rhombohedral PtTe (R3̄m), tellurium-site iodine (ITe), 1 of 26 replaced | PET-OMat-S (machine-learned potential) (remark: doubtful: it includes the strain energy of another functional's geometry) | substitution energy: 0.4 eV